Task: estimate the rVV10 result for SiH3I (Pmn2_1, #31).
Answer: computed smallest direct gap 2.974 eV

Task: estimate the DD-RSH-CAM result for SrLaNO (R3m, #160).
Answer: computed smallest direct gap 3.286 eV